Simulation summary

Crystal; Space group; Case; Functional; Remark; ²⁹Si HFC A_xx (principal value of smallest magnitude) [MHz]; Median-magnitude eigenvalue of A(²⁹Si) [MHz]; Largest-magnitude principal value of the ²⁹Si hyperfine tensor [MHz]
Si2N2O; Cmc21; manganese on the silicon site (Mn_Si), charge 0, spin 3/2, about C1 symmetry, nucleus: Si with 1 O at 1.62 Å and 3 N at 1.71 to 1.73 Å, 3.03 Å from the atom with the most spin; hybrid DFT (HSE06); the isotropic part lacks core polarization; -4.60; -4.99; -7.46
4H-SiC; P63mc; carbon–gallium defect pair (C_i–Ga_Si), 4H polytype, charge 0, spin 1/2, on the quasi-cubic site of Si, about Cs symmetry, nucleus: Si with 4 C at 1.79 to 1.86 Å, 1.79 Å from the atom with the most spin, mean of 2 alike; hybrid DFT (HSE06); the isotropic part lacks core polarization; -73.1; -73.9; -108